DFT results

one Mo atom on free-standing graphene with a single C vacancy, at 4% biaxial tension | r²SCAN+rVV10 (remark: not checked against measurements; leaving the opening costs more) | penetration barrier through the sheet from the landing site 2.64 eV
lone Li atom on a substrate-free pristine 1T-PtS2 single layer | HSE06+rVV10 on r²SCAN+rVV10 geometries (remark: not checked against measurements) | penetration barrier through the sheet from the landing site 2.58 eV
one Pt atom on free-standing monolayer 1T-PtSe2 with one Pt vacancy | HSE06+rVV10 on r²SCAN+rVV10 geometries (remark: not checked against measurements; a trap on the path costs more to leave; from below, a trap on the path costs more to leave; this method shows no barrier at that structure) | penetration barrier from above, relative to the landing site -0.02 eV
Au (single atom) / free-standing pristine 1L 1H-TaS2 | r²SCAN+rVV10 on rev-vdW-DF2 geometries (remark: not checked against measurements; noisy, as this method makes the sheet falsely magnetic) | penetration barrier through the sheet from the landing site 3.53 eV
Cs single atom on free-standing 1L h-BN with a four-atom vacancy cluster (one N plus three neighbours) whose 6 rim atoms are substituted by O | r²SCAN+rVV10 (remark: not checked against measurements) | penetration barrier through the sheet from the landing site 1.72 eV
one Sc atom on free-standing graphene with a divacancy whose 4 rim atoms are replaced by N | r²SCAN+rVV10 (remark: not checked against measurements; leaving the opening costs more) | penetration barrier through the sheet from the landing site 1.06 eV
single Na atom on free-standing monolayer 1H-MoSe2 with a single Mo vacancy | r²SCAN+rVV10 (remark: not checked against measurements; leaving the opening costs more) | penetration barrier through the sheet from the landing site 0.91 eV | penetration barrier through the sheet from the most stable site 1.08 eV
single Cu adatom on freestanding 1H-MoS2 monolayer with a vertical O_S + O_S substitutional pair | RPBE on r²SCAN+rVV10 geometries (remark: not checked against measurements) | penetration barrier through the sheet from the landing site 4.15 eV
Y adatom on a free-standing 1H-NbS2 monolayer with a V_S2 column vacancy (top and bottom S of the same column missing) | rev-vdW-DF2 (remark: not checked against measurements) | penetration barrier through the sheet from the landing site 2.08 eV
Ru single atom + V_Se(top) + V_Se(bottom), nearest pair, in free-standing 1T-PtSe2 monolayer | RPBE on r²SCAN+rVV10 geometries (remark: not checked against measurements; leaving the opening costs more) | penetration barrier through the sheet from the landing site 0.98 eV
K single atom + V_Se(top) + V_Se(bottom), nearest pair, in free-standing 1T-PtSe2 monolayer | r²SCAN+rVV10 (remark: not checked against measurements) | penetration barrier through the sheet from the landing site 2.54 eV
single oxygen atom on an unsupported h-BN monolayer missing one boron atom | RPBE-D3(0) on r²SCAN+rVV10 geometries (remark: r2SCAN+rVV10 missed the one such barrier measured; a lower path may be missing; only between two bound sites, not for getting free; leaving the opening costs more; partly strain, at r2SCAN+rVV10's lattice constant) | penetration barrier through the sheet from the landing site 0.52 eV
one copper atom on an unsupported 1H-phase WSe2 monolayer with one selenium vacancy on the upper side | rev-vdW-DF2 on r²SCAN+rVV10 geometries (remark: not checked against measurements; the path crosses beside the opening) | penetration barrier from above, relative to the landing site 3.64 eV | penetration barrier from below, relative to the landing site 1.93 eV
lone Ga atom on a substrate-free pristine 1T-TiS2 single layer | HSE06+rVV10 on r²SCAN+rVV10 geometries (remark: not checked against measurements) | penetration barrier through the sheet from the landing site 3.20 eV
one Rh atom on free-standing monolayer 1H-MoS2 with a 21.8° tilt boundary of pentagons and heptagons, with S-S bonds | rev-vdW-DF2 on r²SCAN+rVV10 geometries (remark: not checked against measurements; a trap on the path costs more to leave; assumes that the spin changes freely; leaving the opening costs more) | penetration barrier through the sheet from the landing site 0.64 eV
one Mn atom on substrate-free graphene with a hexagonal six-atom vacancy whose 6 undercoordinated edge atoms are exchanged for O | rev-vdW-DF2 on r²SCAN+rVV10 geometries (remark: not checked against measurements) | penetration barrier through the sheet from the landing site 1.07 eV
single Au atom on freestanding pristine monolayer InSe | RPBE on r²SCAN+rVV10 geometries (remark: not checked against measurements; may not be converged; a trap on the path costs more to leave) | penetration barrier through the sheet from the landing site 0.78 eV
single Rh atom on freestanding monolayer h-BN with a tetravacancy (one B and its three nearest neighbours missing) | r²SCAN+rVV10 (remark: not checked against measurements; the atom falls into the opening, which then holds it; a hop in from further out wasn't calculated; leaving the opening costs more) | penetration barrier through the sheet from the landing site 0.00 eV
Ir adatom on free-standing single-layer 1H-MoS2 under 4% biaxial tensile strain, with one S vacancy in the top face and one in the bottom face as close as possible | RPBE on r²SCAN+rVV10 geometries (remark: not checked against measurements; leaving the opening costs more) | penetration barrier through the sheet from the landing site 0.53 eV
one Sb atom on free-standing graphene with a divacancy whose 4 rim atoms are alternately substituted by N and O | rev-vdW-DF2 on r²SCAN+rVV10 geometries (remark: not checked against measurements) | penetration barrier through the sheet from the landing site 2.30 eV
lone Ir atom on a substrate-free pristine 1T-ZrS2 single layer | HSE06+rVV10 on r²SCAN+rVV10 geometries (remark: not checked against measurements; may not be converged) | penetration barrier through the sheet from the landing site 2.08 eV
In adatom on a free-standing 1H-MoS2 monolayer with a nearest-neighbour S divacancy in the top layer | HSE06+rVV10 on r²SCAN+rVV10 geometries (remark: not checked against measurements) | penetration barrier from above, relative to the landing site 4.71 eV | penetration barrier from below, relative to the landing site 4.26 eV
single In atom on free-standing ML 1H-WSe2 with a pair of nearest-neighbour vacant Se columns | HSE06+rVV10 on r²SCAN+rVV10 geometries (remark: not checked against measurements; the highest hop lies on one face, not in the crossing; leaving the opening costs more) | penetration barrier through the sheet from the landing site 1.01 eV
one Al atom on free-standing monolayer 1H-MoS2 with one S vacancy in the upper face, at 6% biaxial tension | HSE06+rVV10 on r²SCAN+rVV10 geometries (remark: not checked against measurements; from below, a trap on the path costs more to leave; assumes that the spin changes freely) | penetration barrier from above, relative to the landing site 1.47 eV | penetration barrier from below, relative to the landing site 0.45 eV